r2SCAN+rVV10 gives triclinic AsTeSe₂ (space group P1, No. 1) a G of 5.8 GPa, a Young's modulus of elasticity of 14.4 GPa, a Poisson's ratio σ of 0.23, a crystal density of 4.70 g/cm^3, a bulk modulus −V(∂P/∂V) of 7.2 GPa and a universal anisotropic index of 4.0.